DFT-HSE06 gives v$_\text{Rb}^{0}$ in RbTlO (space group C2/m) (supercell size: 36 atoms) a calculated largest spacing between adjacent energy levels near the Fermi level of 1.908 eV and a calculated E$_{LUMO}$ − E$_{HOMO}$ of 0.000 eV.
r2SCAN+D3(BJ)-ATM predicts that the (110) surface of Sc3Rh2Ag (space group P4/mmm) (4.5 Å film) has an electron work function of 3.56 eV.
HSEsol gives a (11$\bar{2}$0)-oriented surface of CdIn$_4$Sb$_4$S (space group R3m) (4.5 Å thin film) an electron affinity of 3.56 eV.
DFT-r2SCAN gives Al$_\text{Zr}^{0}$ (14-fold site) in Zr$_2$Pd$_2$Ag$_2$InAl (space group P$\bar{4}$m2) (supercell size: 32 atoms) a mean outward NN displacement Δr around the defect of -0.057 Å and a maximum host-atom displacement of 0.331 Å.
DFT-r2SCAN predicts that a (010)-oriented surface of Ge$_2$Bi$_2$Se$_5$ (space group Cm) (5.7 Å thin film) has an IP of 4.85 eV.
DFT-PBEsol gives a neutral Ge-on-Ti antisite (14-fold site) in Ti5Ge2Si (space group Fmmm) (32-atom cell, from the pure elements) a formation energy E$_f$ of 1.93 eV.
rVV10 predicts that SnPb$_5$Se$_8$ (space group C2/m) has an average volume per atom of 30.7 Å³/atom.
DFT-r2SCAN gives a 2D form of C$_3$NH$_5$Br (space group P$\bar{1}$) (2L) an IP of 7.04 eV.
DFT (LDA) gives Al$_\text{Cd}$ in MgCdHg$_2$Te$_4$ (space group R3m) (1 out of 4) (remark: doubtful: it includes the strain energy of another functional's geometry) a substitution energy of 0.35 eV.
r2SCAN+rVV10 gives Pb$_\text{V}$ in MnV$_2$O$_4$ (space group I4$_1$/amd) (1 out of 8) (remark: not the ground state; doubtful: the reference from which the result counts may be unsound) a substitution energy of 4.25 eV.
DFT (LDA) gives La$_3$Mn$_2$N$_5$ (space group Immm) (remark: not the ground state) a magnetic moment of 0.43 μB per atom.
DFT-HSE06 gives the (100) surface of Ti4MoIr3 (space group I4/mmm) (8.8 Å film) (remark: doubtful: it includes the strain energy of another functional's geometry) a γ$_{surf}$ of 2.51 J/m2.
vdW-DF2 gives WAl$_5$ (space group P6$_3$22) a density of states within about 0.4 eV of the Fermi energy of 0.189 states/eV per atom.
MACE-MPA-0 (machine-learned potential) predicts that a neutral S-on-Bi antisite in Y5Bi4S (space group I4/m) (30-atom cell, from the pure elements) has a formation energy E$_f$ of -1.68 eV.
SG4 predicts that Mg$_\text{In}$ in Ta$_3$In (space group Pm$\bar{3}$n) (1 out of 8) has a density of states within about 0.4 eV of the Fermi energy of 1.224 states/eV per atom.
WC gives Ir$_\text{Ga}$ in GaAs (1 out of 16) (remark: doubtful: the moment doesn't fit the electron count, so bands are partly filled on this k-mesh) a total magnetic moment per cell of 0.570 μ_B and a largest local spin magnetic moment μ$_{spin}$ of 0.174 μ_B.
DFT (LDA) predicts that a neutral Se-on-Te antisite (site 1 of 3) in a sheet of InGa5Te3Se3 (36-atom cell) has an electron affinity of 3.75 eV.
DFT-r2SCAN predicts that SrCaSi$_4$ (space group P$\bar{3}$m1) has a unit-cell parameter a of 3.932 Å and a lattice constant c of 10.04 Å.
vdW-DF2 predicts that Ba$_\text{La}$ in LaPd$_5$P (space group P4/mmm) (1 out of 4) has a density of states within about 0.4 eV of the Fermi energy of 0.395 states/eV per atom.
DFT-HSE06 predicts that the (10-10) surface of NiAuIn2 (space group P-3m1) (14.4 Å film) has a calculated energy band gap of 0.00 eV.
vdW-DF2 gives a (11$\bar{2}$0)-oriented surface of CaY$_2$Te$_3$ (space group P$\bar{3}$m1) (8.7 Å thin film) a density of states within about 0.2 eV of the Fermi energy of 0.690 states/eV per atom.
r2SCAN+rVV10+SOC gives a (10$\bar{1}$0)-oriented surface of BeZn$_2$STe$_2$ (space group P6$_3$mc) (3.5 Å thin film) an IP of 5.40 eV.
SCAN+rVV10 gives a (100)-oriented surface of CsLiMgS$_2$ (space group I$\bar{4}$m2) (4.2 Å thin film) an electron affinity of 1.39 eV.
DFT (LDA) gives In$_4$Al$_4$S$_7$I (space group Cm) (pair in the far arrangement) a density of states within about 0.4 eV of the Fermi energy of 0.059 states/eV per atom.
EAM (force field) gives Ta$_6$W$_5$Co (space group Immm) an average volume per atom of 16.5 Å³/atom.
DFT-PBEsol predicts that TaTiMoPt (space group I4/mmm) has a density of states within about 0.4 eV of the Fermi energy of 0.717 states/eV per atom, a polycrystalline shear modulus in the Voigt-Reuss-Hill approximation of 79.78 GPa, a modulus of elasticity (Hill average) of 214.3 GPa, a frequency of the highest optical mode at Γ in the computed cell of 290.5 1/cm, a formation energy referenced to the P4/mmm phases of Ti$_2$MoPt and Ta$_2$MoPt of -19.72 meV per atom and a Poisson's ratio (Voigt–Reuss–Hill average) of 0.344.
DFT-HSE06 gives Y$_2$Co$_3$Ge (space group P6$_3$/mmc) (remark: doubtful: it includes the strain energy of another functional's geometry) a formation energy per atom of 0.00 eV per atom.
DFT-r2SCAN predicts that LaNi2BiAs (space group P4/nmm) has an average volume per atom of 19.6 Å³/atom.
DFT-HSE06 gives Ga$_\text{Mn}^{0}$ in Mg$_2$MnGaN$_4$ (space group Pmn2$_1$) (supercell size: 32 atoms) a calculated E$_{LUMO}$ − E$_{HOMO}$ of 0.714 eV, a total magnetic moment per cell of 4 μ_B and a largest local spin magnetic moment μ$_{spin}$ of 1.865 μ_B.
SOGGA11 gives O$_\text{i}^{0}$ in LaCu$_7$O$_{12}$ (space group Im$\bar{3}$) (supercell size: 40 atoms) a density of states within about 0.4 eV of the Fermi energy of 0.459 states/eV per atom.
BLYP predicts that Pb5STeSe3 (space group Imm2) (remark: doubtful: the cell and its end members may not have kept one structure) has a formation energy referenced to the Immm phases of Pb$_5$SSe$_4$ and Pb$_5$STe$_4$ of 8.510 meV per atom.
DFT (LDA) gives Si$_\text{Mn}^{0}$ in LaYMn$_4$Si$_4$ (space group P4/mmm) (supercell size: 30 atoms) a density of states within about 0.4 eV of the Fermi energy of 0.654 states/eV per atom, a near-E$_F$ spin polarization of -18.40 %, a total magnetic moment per cell of 22.32 μ_B and a largest local spin magnetic moment μ$_{spin}$ of 2.660 μ_B.